Crystal & Space group & Case & Theory & Remark & Transverse ordinary magnetoresistance Δρ/ρ_0 (three-axis mean, B × mean free path = 100 T·nm) [%] & Transverse ordinary magnetoresistance Δρ/ρ_0 (three-axis mean, B × mean free path = 1000 T·nm) [%] & Longitudinal orbital MR ratio [ρ(B) − ρ(0)]/ρ(0) at Bℓ = 100 T nm, three-axis mean [%] & Longitudinal orbital MR ratio [ρ(B) − ρ(0)]/ρ(0) at Bℓ = 1000 T nm, three-axis mean [%] \\
\hline
C11b CuHf2 & - & crystal structure from r2SCAN & PBEsol + Boltzmann transport with a constant mean free path & not checked against measurements & 2.1 & 54 & 1.0 & 17 \\
padmaite (BiPdSe) & - & crystal structure from r2SCAN & PBEsol + Boltzmann transport with a constant mean free path & not checked against measurements & 1.8 & 69 & 0.87 & 23 \\
Pd5CdP & P4/mmm & r2SCAN structure & r2SCAN + Boltzmann transport with a constant mean free path & not checked against measurements & 1.4 & 40 & 0.56 & 13 \\
La3PbC & Pm-3m & r2SCAN structure & r2SCAN + Boltzmann transport with a constant mean free path & not checked against measurements & 0.83 & 19 & 0.16 & 2.0 \\
InTaSe2 & P-6m2 & r2SCAN structure & r2SCAN + spin-orbit coupling + Boltzmann transport with a constant mean free path & not checked against measurements; the lattice has imaginary phonons at 295 K in one or more functionals & 0.98 & 33 & 0.25 & 5.6 \\
nickel cadmium nitride Ni3CdN & Pm-3m, no. 221 & crystal structure from r2SCAN & r2SCAN + spin-orbit coupling + Boltzmann transport with a constant mean free path & not checked against measurements & 1.0 & 28 & 0.36 & 6.6 \\
Na-Hg compound Na3Hg2 & P42/mnm, no. 136 & crystal structure from r2SCAN & PBEsol + Boltzmann transport with a constant mean free path & not checked against measurements & 5.9 & 98 & 3.4 & 36 \\
Nb-Ir compound Nb3Ir & Pm-3n, no. 223 & crystal structure from r2SCAN & LAK + Boltzmann transport with a constant mean free path & not checked against measurements & 1.5 & 38 & 0.56 & 4.7 \\
KIn4 & I4/mmm & r2SCAN structure & r2SCAN + spin-orbit coupling + Boltzmann transport with a constant mean free path & not checked against measurements & 3.1 & 80 & 1.2 & 18 \\
LaGa6 & P4/nbm & r2SCAN structure & r2SCAN + spin-orbit coupling + Boltzmann transport with a constant mean free path & not checked against measurements & 4.1 & 97 & 0.43 & 5.6 \\
L21 Au2InSc & - & crystal structure from r2SCAN & PBEsol + Boltzmann transport with a constant mean free path & not checked against measurements & 1.5 & 43 & 1.0 & 14 \\
platinum bismuth iodide Pt5Bi8I3 & C2/m, no. 12 & structure optimized with r2SCAN, axes chosen so that a > c > b & LAK + Boltzmann transport with a constant mean free path & not checked against measurements; without dispersion, so weakly bound layers or chains may lie too far apart & 2.3 & 82 & 1.4 & 30 \\
Li-Pt compound LiPt2 & Fd-3m, no. 227 & crystal structure from r2SCAN & HSE06 + Boltzmann transport with a constant mean free path & not checked against measurements & 1.3 & 36 & 0.69 & 14 \\
Au-Al compound Au2Al & Pnma, no. 62 & r²SCAN meta-GGA geometry, axes labelled c, a, b from longest to shortest & HSE06 + Boltzmann transport with a constant mean free path & not checked against measurements & 3.6 & 71 & 1.9 & 37 \\
Rh3Pb2Se2 & R-3m & r2SCAN structure & PBEsol + Boltzmann transport with a constant mean free path & not checked against measurements & 1.4 & 39 & 1.0 & 28 \\
lanthanum palladium antimonide LaPdSb2 & P4/nmm, no. 129 & crystal structure from r2SCAN & PBEsol + Boltzmann transport with a constant mean free path & not checked against measurements; without dispersion, so weakly bound layers or chains may lie too far apart & 3.5 & 77 & 1.5 & 21 \\
Y-Au compound YAu3 & Pmmn, no. 59 & crystal structure from r2SCAN, cell edges a, c, b in order of increasing length & PBEsol + Boltzmann transport with a constant mean free path & not checked against measurements & 2.6 & 66 & 1.1 & 16 \\
CaRh2B2 & Fddd & r2SCAN structure, axes a < b < c & LAK + Boltzmann transport with a constant mean free path & not checked against measurements & 2.3 & 70 & 0.68 & 15 \\
lead niobium sulfide PbNbS2 & P63/mmc, no. 194 & crystal structure from r2SCAN & PBEsol + Boltzmann transport with a constant mean free path & not checked against measurements & 1.0 & 19 & 0.51 & 5.3 \\
CrB-type PdZr & - & crystal structure from r2SCAN, cell edges a, c, b in order of increasing length & LAK + Boltzmann transport with a constant mean free path & not checked against measurements; the lattice has imaginary phonons at 295 K in one or more functionals & 1.1 & 33 & 0.55 & 16 \\
SrZn11 & I41/amd & r2SCAN structure & LAK + Boltzmann transport with a constant mean free path & not checked against measurements & 3.2 & 59 & 1.6 & 17 \\
lutetium tetraboride (LuB4) & P4/mbm, no. 127 & crystal structure from r2SCAN & PBEsol + Boltzmann transport with a constant mean free path & not checked against measurements & 3.4 & 98 & 1.6 & 26 \\
Li-Cu-Sn compound Li2CuSn & F-43m, no. 216 & crystal structure from r2SCAN & r2SCAN + spin-orbit coupling + Boltzmann transport with a constant mean free path & not checked against measurements & 0.48 & 20 & 0.41 & 16 \\
strontium digermanide (SrGe2) & P-3m1, no. 164 & crystal structure from r2SCAN & PBEsol + Boltzmann transport with a constant mean free path & not checked against measurements & 2.6 & 110 & 1.1 & 33 \\